PBE+D3(BJ) gives ReMo2TiS8 (space group P3m1, no. 156) ((0001) biaxial strain, ε = +3%) a lattice constant a of 3.291 angstrom, a lattice constant c of 23.44 angstrom, a mass density of 5.155 g/cm^3, a mean nearest-neighbor separation of 2.420 angstrom, a minimum first-shell distance around Re of 2.389 angstrom and a d_max from Re to its first coordination shell of 2.400 angstrom.
PBEsol predicts that Ni2GeSi (space group Pmc21, no. 26) ((001) biaxial strain, ε = -1.2%) has a lattice constant a of 3.387 angstrom, a b of 5.561 angstrom, a lattice constant c of 5.259 angstrom, a mass density of 7.314 g/cm^3, a mean nearest-neighbor separation of 2.292 angstrom and a minimum first-shell distance around Ni of 2.268 angstrom.